Simulation summary

SiGe (F-43m) with Pb on 6.25% of the Ge sites (1.5×10²¹ cm⁻³), ordered alloy, periodic array of neutral dopants, at the undoped r2SCAN lattice, no spin-orbit coupling by LAK on r²SCAN geometries (remark: the same calculation in HSE06 missed its lab check; other states lie between the host-like edges) => theoretical bandgap shift upon doping, measured between the host-like band edges -0.102 eV
the gas-phase dissociative electron attachment e⁻ + TeBr2 → TeBr⁻ + Br by CCSD(T)//ωB97X-D3(BJ) (remark: not checked against measurements) => thermodynamic threshold energy at 0 K -0.36 eV
otherwise H-covered Si(001)-2×1, with its top layer of Ge, band of the antisymmetric stretch of H bonded to B and Ge (mixed with the symmetric stretch of H bonded to B and Ge; one mode per cell) at the reacting site after the step B2H6(g) → BH3* + BH3(g) (at the two atoms of one dimer (bare Ge and bare Ge)), 2.4 nm² supercell by r²SCAN+rVV10 (remark: the product may have lower forms) => harmonic vibrational wavenumber ν̃ 1333 cm⁻¹, harmonic vibrational frequency upon H-to-D isotopic substitution 947 cm⁻¹
a-InZnO (In:Zn = 1:1), O atom (of a hydroxyl; neighbours Zn at 2.14 Å (which has 4 O), In at 2.19 Å (5 O), In at 2.23 Å (6 O); H at 1.022 Å; 1.02 Å from the defect) at interstitial H (charge -1; as a hydroxyl; nearest metals Zn at 2.5 Å, In at 2.6 Å, In at 2.7 Å, Zn at 2.8 Å and In at 2.8 Å) by r²SCAN ΔSCF (remark: a learned potential made the glass; it may ionize in a larger cell; metals trap two of the electrons, and in HSE06 such forms are almost never as stable as charge +1; includes a lasting rearrangement of the glass; without the cell's charged background, about 0.2 eV higher per unit of positive charge) => O 1s chemical shift in binding energy, referenced to the average of all O sites in the defect-free film 0.90 eV
amorphous SiOₓ with x = 1.75 (modelled as Si40O70), reaction Si-O + NH3 → Si-NH2 + H-O of one molecule with one Si-O bond, at one 1.63 Å bond picked as typical, with the attacked Si bonded to 3 O and 1 Si, and the leaving O to 2 Si at an angle of 147° to the bond, with the molecule beside it, before it reacts by r²SCAN+rVV10 (remark: the glass is a bond-switching model; other bonds change too) => partial charge of the attacked silicon from Bader analysis 2.30 e, leaving O Bader charge -1.64 e, q_Bader(N of the molecule) -1.37 e, transferred-H Bader charge 0.46 e
the reaction CH2CO* + O* → CHCO* + OH* on Ru(10-15) by r²SCAN+rVV10//rev-vdW-DF2 (remark: not checked against measurements) => reaction energy with each species adsorbed separately 0.03 eV
substitutional Mn on Al sites at the Σ3 (112)[1-10] STGB in CsCl-structured NiAl, solute coverage 1.24 atoms/nm² by PBEsol + Landauer transport (remark: the same calculation in r2SCAN missed its lab check on pure metals' clean boundaries; what a magnetic solute adds depends strongly on the functional; may not be converged) => increase in resistance-area product over the clean boundary 0.073 fΩ m², RA product 0.354 fΩ m², mean electron reflection probability 27.1 %, Landauer conductance per unit area 0.7660 ×10¹⁵ S/m²
Pca2₁ ZrO2 with 18.8% Sc on cation sites, compensated by vacancies on 4.69% of O sites, fully relaxed Zr26Sc6O61 supercell, one special quasi-random structure by HSE06 (remark: not checked against measurements; the polar phase is strongly distorted; a more distorted form of the stress-free polar phase is lower) => a 5.207 Å, unit-cell parameter b 5.055 Å, c-axis lattice constant 5.105 Å
P42/nmc-phase HfO2 whose cation sites are 6.25% Dy and whose O sites are 1.56% vacant, the vacancies compensating the dopant, fully relaxed Hf30Dy2O63 supercell, one special quasi-random structure by r2SCAN (remark: the same calculation in r2SCAN+rVV10 missed its lab check; the tetragonal cell is distorted, and is tetragonal only on average; linear only in small fields; the atoms moved further after the cell was relaxed, which leaves some stress) => average low-frequency dielectric constant at constant strain 42.6, lowest principal low-frequency permittivity at constant strain, electronic plus ionic 19.7, second-largest principal static permittivity at constant strain 40.5, highest principal static relative permittivity at constant strain 67.6
(21-30)-plane 180° domain wall of wz-BN, stepped IDB* (a kink each 2½ cells), propagating through movement of those kinks, under +4% c-plane biaxial strain by HSE06 on r²SCAN+rVV10 geometries (remark: not checked against measurements; small changes of the gap are unreliable) => theoretical electronic band gap (of a single domain, on the supercell's k-mesh) 6.76 eV, theoretical electronic band gap (with the walls, on the supercell's k-mesh) 6.78 eV, valence band maximum referenced to the monodomain VBM -0.01 eV, conduction band edge relative to a single domain's 0.01 eV
gaseous Mo(NtBu)2Me, name: bis(tert-butylimido)(methyl)molybdenum by ωB97M-V//ωB97X-D3(BJ) => cation energy change on optimisation from the neutral molecule's geometry -0.43 eV
Pca2₁ ZrO2 with 6.25% In on cation sites, compensated by vacancies on 1.56% of O sites, stress-free, one Zr30In2O63 SQS, most favourable unconstrained ferroelectric reversal path identified in a cell of 32 f.u. by HSE06 on r²SCAN+rVV10 geometries (remark: not checked against measurements) => polarization reversal barrier 29.5 meV per formula unit
zinc-blende SiGe (F-43m), Cd on Si's site, an ordered alloy, net spin 2 μB at charge 0 and 1 μB at charge -1 by DD-r²SCAN (remark: the spin is unsure; such barriers missed their lab check, and real ones can be far lower) => electron capture barrier from Marcus theory (initial charge state 0) 1.92 eV, activation barrier for capture of a hole at charge -1, Marcus model 0.15 eV
O_Te defect in a free-standing GaTe monolayer by rev-vdW-DF2 (remark: not checked against measurements) => neutral defect formation energy referenced to O2 gas and solid Te -1.57 eV
neutral B atom interacting with a neutral Zr atom in vacuum, lowest state found, classical two-body scattering using the repulsive portion of V(R), COM collision energy by scalar-relativistic ωB97M-V (remark: not checked against measurements) => cross section for momentum transfer at an energy of 100 eV 2.39 Å², cross section for momentum transfer at an energy of 300 eV 1.34 Å², cross section for momentum transfer at an energy of 1000 eV 0.602 Å², cross section for momentum transfer at an energy of 3000 eV 0.252 Å²
germanium (Ge), Ca substitutional (Ca(Ge)), charge state -2, Ca relaxed off-center, resembling an interstitial–vacancy pair by r2SCAN => calcium–germanium separation (3 closest Ge atoms neighbouring Ca or its initial position) 2.85 Å, longitudinal force constant between Ca and each of the 3 nearest Ge atoms neighboring it or its starting site 4.1 eV/Å², calcium–germanium separation for the 4th closest Ge in the combined coordination environment of Ca and its unrelaxed site 2.91 Å, Ca–Ge stretching force constant for the 4th nearest Ge among the neighbors of Ca and of its initial site 3.7 eV/Å²
m-ZrO2(-111), clean before modification, with 3.0 O nm⁻² converted to 2 F each, reaction O(surface) + 2 HF(g) → 2 F(surface) + H2O(g), surface unit cell of 1.33 nm² by RPBE//r²SCAN+rVV10 (remark: not checked against measurements) => mean energy of reaction for building up this coverage from zero -1.65 eV, mean ΔE_rxn from 1.5 nm⁻² up to this coverage -1.48 eV
a-InGaZnO4 cooled at a rate of 270 × 10¹² K/s, Zn atom (bonded to 4 O at 1.92 to 2.07 Å), defect-free, melt-quenched sample 8 by HSE06 on r²SCAN geometries (remark: such values missed their lab check; a learned potential made the glass; the sign means little, as η is near 1) => ⁶⁷Zn quadrupolar coupling constant C_Q 21.3 MHz
an O vacancy with added F near the interface of amorphous HfO2 on amorphous In3GaZn2O8, 0.0 Å into the amorphous HfO2 from interface 2 by HSE06 (remark: one site in one model; includes a wider rearrangement of the stack; a lower structure may be missing; not checked against measurements) => passivation energy with respect to molecular F2 for E_F at midgap of amorphous In3GaZn2O8 (exothermic < 0) -3.03 eV, E_reaction (passivation by HF, −1/2 H2) at E_F = E_midgap of a-In3GaZn2O8, negative for exothermic -0.12 eV
gallium(III) arsenide (GaAs), As-vacancy pair (As(Ga)–v(Ga)), energetically preferred configuration in each charge state by r2SCAN => algebraically smallest eigenvalue of P_ij, the elastic dipole tensor, in the -2 charge state with E_F at the valence-band edge (positive if the crystal expands) -5.1 eV, intermediate principal double-force moment of the defect (elastic dipole, positive = expansive), charge -2, Fermi level at the top of the valence band -3.8 eV, highest principal component of the elastic dipole tensor, P_max (charge state -2, Fermi level at the valence band maximum, positive for expansion of the host) -3.4 eV
Mg at the coincidence interface of Mo(110) with Ru(0001), one solute atom per 1.05 nm², matched at 15:16 surface cells, rotated by 24.7°, Ru strained by 3% and 0.9% by RPBE (remark: the same calculation in r2SCAN missed its lab check; an idealized interface, with no sites tried inside the Ru) => Rice-Wang ΔW_sep per solute, solute retained on the cleaved Mo surface (< 0 embrittling) -0.85 eV
SrTiO3 crystallized in a perovskite lattice, I4cm phase, (001) film, biaxial strain of -0.5% by r²SCAN+rVV10 (remark: not checked against measurements) => average bond length d_av of Sr 2.735 Å, shortest bond distance involving strontium 2.624 Å, effective CN of Sr atoms 11.6, maximum deviation of strontium from its ideal crystallographic position 0.04 Å, average bond length d_av of Ti 1.947 Å, shortest bond distance involving titanium 1.905 Å
a regular Hf-O bond near the interface of amorphous HfO2 on amorphous In2O3, 1.5 Å into the amorphous HfO2 from interface 2, total charge 0, reaction: Hf-O + H2O → Hf-OH + H-O by HISS (remark: one path at one site in one model; the bonds that change differ from those named; not checked against measurements) => initial-state energy relative to the isolated neutral site and gas-phase H2O -0.03 eV, energy at the top of the minimum-energy path relative to the unreacted neutral site and isolated H2O 0.93 eV, E_FS relative to neutral site + H2O(g) 0.63 eV
B substituting for Si at the coincidence interface of tetragonal WSi2(110) with Si-terminated 3C-SiC(111), one solute atom per 0.71 nm², matched at 4:9 surface cells, rotated by 0.2°, SiC strained by -1.7% and -2.5% by PBEsol (remark: the same calculation in r2SCAN missed its lab check; an idealized interface, with no sites tried inside the SiC) => free-surface minus interface segregation energy per solute atom (Rice-Wang, negative = embrittling), with the solute on the WSi2 fracture surface -0.10 eV